First-principles data

When a (100)-oriented film of Ru4Ni3 (thickness ≈ 8 Å, indexed as {221} in the underlying cubic cell, Rh substituted for the outermost Ru) is calculated with r2SCAN meta-GGA, the theoretical VBM–CBM gap is 0.00 eV.

We ran r2SCAN meta-GGA on sulfur replacing nitrogen (S_N) in MgGa2GeN4 (space group I-42m) (on 1 of 20 sublattice sites) and found that its theoretical widest band gap in the vicinity of the Fermi level is 2.388 eV and its theoretical energy gap between occupied and unoccupied states is 0.000 eV.

We ran vdW-DF-C09 on the neutral lithium interstitial (Li_i) in barium orthothiosilicate (Ba2SiS4) (space group P2_1/m) (relative to the pure elements, supercell of 28 atoms) (remark: doubtful: it includes the strain energy of another functional's geometry) and found that its energy of formation is 0.56 eV.

We ran DFT (PBEsol) on Au substituting for Mg in Mg2C3 (space group Pnnm) (1 in 12) and found that its theoretical widest band gap in the vicinity of the Fermi level is 1.089 eV and its theoretical energy gap between occupied and unoccupied states is 0.000 eV.